DFT results

Ti-site co-substituted SrTiO3 perovskite (1 Y + 1 Ta, 4-f.u. cell) (most stable configuration found, fully relaxed cell, P1 symmetry) was studied in r2SCAN+rVV10 (remark: not checked against measurements), where its theoretical electronic band gap equals 3.14 eV.
layered Y-doped Pca2₁ HfO2, Y on 6.25% of cation sites filling adjacent cation planes ⊥ b in turn, with compensating vacancies on 1.56% of O sites (Hf30Y2O63 cell relaxed to zero stress, P reversal in 32 f.u., lowest-energy path obtained with no constraints imposed) was studied in HSE06 on r2SCAN+rVV10 geometries, where its theoretical electronic band gap (at the transition state) equals 5.55 eV.
the 180° domain wall on (010) in polar orthorhombic (Pca21) ZrO2 (with the tetragonal pattern reversed and the polar layers in register, which is locally Pbca, strained across the polar axis by 0% along a and +1.5% along b) was studied in HSE06 on r2SCAN+rVV10 geometries (remark: not checked against measurements), where its theoretical electronic band gap (of a single domain, on the supercell's k-mesh) equals 5.52 eV, its theoretical electronic band gap (with the walls, on the supercell's k-mesh) equals 5.40 eV, its ΔE_VBM relative to a single domain equals -0.01 eV and its CBM relative to the single-domain CBM equals -0.13 eV.
wurtzite ZnO with Be on 25% of the cation sites (stress-free, one quasi-random Zn36Be12O48 cell) was studied in r2SCAN (remark: the same calculation in HSE06 missed its lab check), where its theoretical electronic band gap (counting any defect levels) equals 2.12 eV.
Within HSE06 on r2SCAN+rVV10 geometries, Sn-substituted perovskite BaTiO3 (5 Sn on Ti sites per 8 formula units) (one quasi-random cell, stress-free, space group Amm2) (remark: not checked against measurements) is found to have a theoretical electronic band gap of 3.91 eV.
TiO2 in the rutile structure with Al on 2 of the Ti sites and 1 O site left vacant in 16 formula units ((001) film, biaxial strain ε = -2%, minimum-energy configuration among those sampled, Cm space group) was studied in PBEsol (remark: not checked against measurements; the rutile cell can't hold a distortion that may lower it), where its theoretical electronic band gap equals 1.97 eV.
polar orthorhombic ZrO2 (space group 29) with cation-site Ca at 3.12% and compensating O vacancies on 1.56% of the O sublattice ((001) film, +1% biaxial strain, one Zr31CaO63 SQS) was studied in HSE06 on r2SCAN+rVV10 geometries (remark: not checked against measurements), where its theoretical electronic band gap (counting any defect levels) equals 5.00 eV.
Within HSE06 on r2SCAN+rVV10 geometries, the rutile polymorph of TiO2 ((001) film at 25% of the full misfit strain on RhO2, space group P42/mnm) (remark: not checked against measurements) is found to have a theoretical electronic band gap of 3.41 eV.
Within HSE06 on r2SCAN+rVV10 geometries, a 5-layer stack of BN in Ab Ca Bc Ca Ac stacking (stacking listed bottom to top, anions in uppercase) (remark: not checked against measurements) is found to have a theoretical electronic band gap of 5.55 eV.
the monoclinic (P21/c) phase of HfO2 doped with Ce at 6.25% of cation sites in a planar arrangement filling adjacent cation layers in sequence, perpendicular to the polar phase's c axis (Hf30Ce2O64 periodic cell, no epitaxial constraint, relaxed lattice) was studied in r2SCAN (remark: not checked against measurements), where its theoretical electronic band gap (counting any defect levels) equals 2.39 eV.
Within r2SCAN, Hf0.5Zr0.5O2 in the tetragonal P42/nmc structure with Sr replacing 3.12% of the cations, charge-balanced by vacancies on 1.56% of the O sites (-1% biaxial strain relative to the polar phase's (111) plane, lowest-energy orientation for this phase, one Zr16Hf15SrO63 SQS cell) (remark: not checked against measurements; the tetragonal cell is distorted, and is tetragonal only on average) is found to have a theoretical electronic band gap (counting any defect levels) of 4.39 eV.
Li-Ga codoped zincblende ZnO with 8.33% and 8.33% of the cations replaced, respectively (zero pressure, one Zn40Li4Ga4O48 SQS) was studied in HSE06 on r2SCAN+rVV10 geometries (remark: this method missed its lab check), where its theoretical electronic band gap (counting any defect levels) equals 2.44 eV.
Gd-doped wurtzite AlN with Gd on 8.33% of cation sites ((0001) film, 0% biaxial strain, one Al44Gd4N48 SQS) was studied in HSE06 on r2SCAN+rVV10 geometries (remark: this method missed its lab check; 4f levels left out), where its theoretical electronic band gap (counting any defect levels) equals 4.82 eV.
rock salt Al0.67Sc0.33N with Hf on 12.5% of the cation sites and compensating vacancies on 4.17% of the cation sites (stress-free, one quasi-random Al24Sc16Hf6N48 cell) was studied in PBEsol (remark: the same calculation in HSE06 missed its lab check), where its theoretical electronic band gap (counting any defect levels) equals 0.31 eV.
polar orthorhombic Hf0.5Zr0.5O2 (space group 29) with cation-site Ca at 3.12% and compensating O vacancies on 1.56% of the O sublattice ((111) film, -3% biaxial strain, one Zr16Hf15CaO63 SQS) was studied in HSE06 on r2SCAN+rVV10 geometries (remark: not checked against measurements), where its theoretical electronic band gap (counting any defect levels) equals 5.21 eV.
cation–anion codoped Pca2₁ ZrO2 (Ta on 12.5% of cation sites, N on 6.25% of anion sites) (zero pressure, one Zr28Ta4O60N4 SQS) was studied in LDA (remark: not checked against measurements), where its theoretical electronic band gap (counting any defect levels) equals 3.09 eV.
Within DD-PBE0 on r2SCAN+rVV10 geometries, TiO2 in the rutile structure with Sc on 2 of the Ti sites and 1 O site left vacant in 8 formula units (lowest-energy configuration found, (110) film under -2% biaxial strain, space group Imm2) (remark: not checked against measurements; for one orientation of the dopants) is found to have a theoretical electronic band gap of 4.14 eV.
Within HSE06 on r2SCAN+rVV10 geometries, wurtzite GaN with Er on 25% of the cation sites (stress-free, one quasi-random Ga36Er12N48 cell, lowest unconstrained path found for polarization reversal in 48 formula units) (remark: 4f levels left out) is found to have a theoretical electronic band gap (at the transition state) of 2.75 eV.
P21/c HfO2 with 12.5% of the cations replaced by Lu and 12.5% by Ta (zero pressure, one Hf24Lu4Ta4O64 SQS) was studied in r2SCAN+rVV10 (remark: not checked against measurements), where its theoretical electronic band gap (counting any defect levels) equals 3.82 eV.
wurtzite GaN with Zn on 16.7% of the cation sites and Si on 16.7% of the cation sites (stress-free, one quasi-random Ga32Zn8Si8N48 cell, lowest unconstrained path found for polarization reversal in 48 formula units) was studied in HSE06 on r2SCAN+rVV10 geometries, where its theoretical electronic band gap (at the transition state) equals 2.67 eV.
the P21/c monoclinic phase of Hf0.5Zr0.5O2 with Gd dopants at 18.8% of cation sites and charge-neutralizing O vacancies at 4.69% of sites (zero pressure, one Hf13Zr13Gd6O61 SQS) was studied in r2SCAN (remark: not checked against measurements; 4f levels left out), where its theoretical electronic band gap (counting any defect levels) equals 4.19 eV.
antipolar orthorhombic (Pbca) Hf0.5Zr0.5O2 with La on 6.25% of the cation sites, Sc on 6.25% of the cation sites and compensating vacancies on 3.12% of the O sites (stress-free, one quasi-random Hf14Zr14La2Sc2O62 cell) was studied in PBEsol (remark: not checked against measurements), where its theoretical electronic band gap (counting any defect levels) equals 3.60 eV.
Within LDA, monoclinic (P21/c) Hf0.5Zr0.5O2 with Lu on 12.5% of the cation sites and Ta on 12.5% of the cation sites (stress-free, one quasi-random Hf12Zr12Lu4Ta4O64 cell) (remark: not checked against measurements) is found to have a theoretical electronic band gap (counting any defect levels) of 3.32 eV.
Within HSE06 on r2SCAN+rVV10 geometries, La/Al co-doped SrTiO3 perovskite (1 La replacing Sr and 1 Al replacing Ti per 4 f.u.) (most stable configuration found, fully relaxed cell, P2 symmetry) (remark: not checked against measurements) is found to have a theoretical electronic band gap of 3.51 eV.
the 180° domain wall on (100) in polar orthorhombic (Pca21) HfO2 (with the tetragonal pattern reversed and the polar layers in register, strained across the polar axis by 0% along a and +1.5% along b) was studied in r2SCAN+rVV10 (remark: not checked against measurements), where its theoretical electronic band gap (of a single domain, on the supercell's k-mesh) equals 4.96 eV, its theoretical electronic band gap (with the walls, on the supercell's k-mesh) equals 4.94 eV, its ΔE_VBM relative to a single domain equals -0.03 eV and its CBM relative to the single-domain CBM equals -0.05 eV.
wurtzite AlN co-doped with Zn (16.7% of cation sites) and Si (16.7% of cation sites) (zero pressure, one Al32Zn8Si8N48 SQS) was studied in r2SCAN+rVV10 (remark: the same calculation in HSE06 missed its lab check), where its theoretical electronic band gap (counting any defect levels) equals 3.09 eV.
wurtzite Al0.67Sc0.33N with La on 8.33% of the cation sites (stress-free, one quasi-random Al28Sc16La4N48 cell, lowest unconstrained path found for polarization reversal in 48 formula units) was studied in HSE06 on r2SCAN+rVV10 geometries, where its theoretical electronic band gap (at the transition state) equals 3.54 eV.
Within r2SCAN, antipolar Pbca ZrO2 co-doped with 3.12% Al and 3.12% Ga on the cation sublattice and charge-compensated by 1.56% vacancies on the O sublattice (zero pressure, one Zr30AlGaO63 SQS) (remark: not checked against measurements) is found to have a theoretical electronic band gap (counting any defect levels) of 4.12 eV.
Within HSE06 on r2SCAN+rVV10 geometries, wurtzite GaN co-doped with Zn (8.33% of cation sites) and Ti (8.33% of cation sites) (zero pressure, one Ga40Zn4Ti4N48 SQS) (remark: this method missed its lab check) is found to have a theoretical electronic band gap (counting any defect levels) of 2.79 eV.
Within HSE06 on r2SCAN+rVV10 geometries, antipolar orthorhombic (Pbca) HfO2 with Sc on 12.5% of the cation sites and Nb on 12.5% of the cation sites (stress-free, one quasi-random Hf24Sc4Nb4O64 cell) (remark: not checked against measurements) is found to have a theoretical electronic band gap (counting any defect levels) of 4.52 eV.
wurtzite Zn0.67Mg0.33O with Ge on 2.08% of the cation sites and compensating vacancies on 2.08% of the cation sites (stress-free, one quasi-random Zn30Mg16GeO48 cell, uniform polarization reversal through the layered hexagonal structure) was studied in HSE06 on r2SCAN+rVV10 geometries, where its theoretical electronic band gap (at the transition state) equals 3.09 eV.
monoclinic ZrO2 (P21/c) alloyed with Te at 12.5% of the metal sites (zero pressure, one Zr28Te4O64 SQS) was studied in HSE06 on r2SCAN+rVV10 geometries (remark: not checked against measurements), where its theoretical electronic band gap (counting any defect levels) equals 3.90 eV.